| compound | space group | functional | crystallographic density Dx [g/cm^3] | energy above the lowest-energy combination of other phases [meV/atom] |
|---|---|---|---|---|
| monoclinic W4PCl11 | #12 | r2SCAN+U+rVV10 | 4.81 | 79 |